Simulation summary

Calculations on BaV4O9 in #13 with r²SCAN+U yield an energy of formation of -2.67 eV per atom.